Simulation summary

Mo(C6H6)2 adsorbed on amorphous Si3N4 surface with 4.3 NH2 nm⁻² and 4.3 NH nm⁻² (1.16 nm² surface unit cell) was studied in r²SCAN+rVV10 (remark: one patch of a glass that a learned potential made; the slab has a lower form), where its Δμz of the cell on adsorption, with z along the outward normal and positive meaning positive end outward equals 0.09 e Å, its vibrational zero-point term in the adsorption energy equals 0.03 eV and its entropy of adsorption in the harmonic approximation at 250 °C and 1 bar equals -168 J/(mol K).
Within DFT (r2SCAN), an O atom (bonded to 2 In, 1 Ga and 1 Zn; to 1 In, 1 Ga and 1 Zn without the defect; 3.95 Å from the defect) at an O vacancy holding one H (charge -1; as H on metal; the missing O was bonded to 1 Ga and 2 Zn; nearest metals Ga at 1.8 Å, Zn at 2.1 Å, Zn at 2.6 Å, In at 2.9 Å and Ga at 3.1 Å) in a-InGaZnO4 at a low density of 5.53 g/cm³ (remark: such values missed their lab check; a learned potential made the glass; the structure isn't a minimum in HSE06; it may ionize in a larger cell; metals trap two of the electrons, and in HSE06 such forms are almost never as stable as charge +1; includes a lasting rearrangement of the glass) is found to have a ¹⁷O NMR quadrupolar coupling parameter C_Q of 3.74 MHz and an electric field gradient asymmetry parameter of 0.27.
wurtzite Al0.75Sc0.25N with hafnium substituted on 6.25% of cation sites and a compensating cation-vacancy concentration of 2.08% of cation sites ((0001) film, 0% biaxial strain, one Al32Sc12Hf3N48 SQS, single-domain) was studied in DFT (LDA) (remark: not checked against measurements), where its C11 equals 302 GPa, its C12 equals 161 GPa, its C13 equals 135 GPa, its C33 equals 200 GPa and its C44 equals 106 GPa.
The band of the O-H stretch of hydrogen-bonded OH bonded to Si (the lower in wavenumber of 2 such; one mode per cell) at the reacting site after the step O-H* + SiMe2(NMe2)2 → O-SiMe2(NMe2)* + HNMe2 on hydroxylated α-cristobalite SiO2(101) (single silanols, 4.9 OH/nm²) (1.6 nm² supercell) was studied in DFT-PBEsol (remark: the product may have lower forms), where its average length of the stretching bonds equals 1.082 Å.
An O atom (bonded to 3 Ga and 1 Zn; 3.47 Å from the defect) at an O vacancy (charge +2; the missing O was bonded to 1 In and 2 Ga; nearest metals In at 2.1 Å, Ga at 2.3 Å, Ga at 2.5 Å, Ga at 2.6 Å and Ga at 3.5 Å) in amorphous InGaZnO_x (In/Ga/Zn molar ratio 2/3/1) was studied in HSE06 on r²SCAN geometries (remark: such values missed their lab check; a learned potential made the glass; the sign means little, as η is near 1), where its ¹⁷O NMR quadrupolar coupling parameter C_Q equals -2.34 MHz.
Within r²SCAN ΔSCF, P on N's site next to P on N's site in wurtzite GaN (P63mc) (charge +2, atom: N with 4 Ga at 1.91 to 1.99 Å, 3.6 Å from the defect) (remark: such values missed their lab check) is found to have a N 1s XPS chemical shift relative to the defect-free host of 0.82 eV, an initial-state component of the nitrogen 1s XPS chemical shift, referenced to the defect-free host of 0.96 eV and a final-state term of the N 1s CLS (referenced to the defect-free bulk) of -0.14 eV.
A Mg interstitial (Mg_i) in 1T-hafnium disulfide was studied in r²SCAN+rVV10, where its distance between Mg and its nearest neighbor S in the +2 charge state equals 2.56 Å.
the gas-phase dissociative electron attachment e⁻ + c-C4H6F2 → C4H5F2⁻ (SMILES FC1(F)[CH]CC1) + H (parent molecule: 1,1-difluorocyclobutane) was studied in r²SCAN-D4//ωB97X-D3(BJ) (remark: not checked against measurements), where its minimum energy thermochemically required for the reaction at 0 K equals 3.12 eV.
Within LAK, oxygen vacancy in TaN(001)/amorphous Al2O3/TaN(001) capacitor stack with 4.8 nm⁻² of additional oxygen (distance to the outermost electrode plane 4.1 Å, interface 1, in am-Al2O3, coordination 3 Al, sheet density 8.0×10¹³ cm⁻²) (remark: one site in one model; includes a wider rearrangement of the stack; only its sign was checked against measurements) is found to have a change in n-type Schottky barrier height, ΔSBH_n (positive with rising EWF) of -0.03 eV.
Within LC-ωPBE + transition-state theory with a kT/h prefactor, a Si dangling bond (backed by three O) near the interface of SiO2 on Si(001) (model 3) (3.6 Å into the amorphous SiO2 from interface 2, total charge 0, reaction: Si• + HF → Si-F + H) (remark: one path at one site in one model; the released atom ends up bonded, not free; more than one step, with one saddle converged; not checked against measurements) is found to have a log₁₀ of the forward reaction rate (s⁻¹) including zero-point energy at 125 °C of 1.4 and a log₁₀ of the forward reaction rate (s⁻¹) including zero-point energy at 400 °C of 6.3.
The reaction Hthd → thd* + H* (by O-H scission; Hthd = 2,2,6,6-tetramethyl-3,5-heptanedione (enol)) on amorphous Al2O3 with 7.2 OH per nm² (2.22 nm² cell) was studied in optB88-vdW//r²SCAN+rVV10 (remark: not checked against measurements; one patch of a glass that a learned potential made; the slab has a lower form), where its ΔE, separated reactants → adsorbed products equals -0.74 eV.
Within hybrid DFT (HSE06), polar orthorhombic (Pca21) HfO2 with Er on 6.25% of the cation sites and compensating vacancies on 1.56% of the O sites (zero stress, single Hf30Er2O63 SQS, single domain, axis 1 ∥ long axis, axis 3 ∥ P (fluorite reference)) (remark: not checked against measurements) is found to have a C44 of 92 GPa, a C55 of 80 GPa and a C66 of 120 GPa.